First-principles data

At the r2SCAN+U level, Ca3V2O8 (C2/c) shows an enthalpy of formation of -3.0 eV/atom. Measurements on Ca3V2O8 (R3c) find a formation enthalpy of -3782.5 kJ/mol (298 K).